* monoclinic AsCl9 (C2/c): r2SCAN+D4 density 2.13 g/cm³
* rock salt SiC (Fm-3m), no spin: DFT-r2SCAN density 4.08 g/cm³, cohesive energy 5.62 eV/atom, states at Fermi level 0.123 per eV per atom [experiment: SiC (4-layer polytype, P63mc): density 3.2 g/cm³ (ceramic, sintered, mixed 4H/6H, powder with 1.69 wt% O); SiC (phase not stated): cohesive energy 295 kcal/mol, or 6.4 eV per atom]
* trigonal MgPtTeO6 (P312): r2SCAN+rVV10 density 6.72 g/cm³, energy above competing phases 118 meV/atom, cohesive energy 4.40 eV/atom
* hexagonal LiYSi (P6_3/mmc): DFT-r2SCAN density 3.47 g/cm³, energy above competing phases 16 meV/atom, cohesive energy 4.11 eV/atom, states at Fermi level 0.16 per eV per atom
* trigonal Ba2CdTl3 (P3m1): DFT-r2SCAN density 8.03 g/cm³, energy above competing phases 12 meV/atom, cohesive energy 2.37 eV/atom, states at Fermi level 0.75 per eV per atom
* Cu2CdCl4 (I-4): r2SCAN+rVV10 density 4.03 g/cm³, energy above competing phases 78 meV/atom, cohesive energy 3.02 eV/atom
* monoclinic Na2CoFe2O5 (Cc): DFT-r2SCAN density 3.81 g/cm³, energy above competing phases 46 meV/atom, cohesive energy 4.67 eV/atom
* rhombohedral Ba2Mg14Cd3 (R-3m): DFT-r2SCAN density 3.25 g/cm³, cohesive energy 1.78 eV/atom, states at Fermi level 0.47 per eV per atom